## monoclinic HfO<sub>2</sub>, boron in an interstitial position (B<sub>i</sub>), net magnetization 1 μB (q = +2), 0 μB (q = +1), metastable geometry for q = +2
HISS results
remark: one charge is never the lowest (negative U); the host also self-traps holes; such values missed their lab check
spectral width of the emission at T = 0 K (h⁺ capture, initial q = +1): 0.62 eV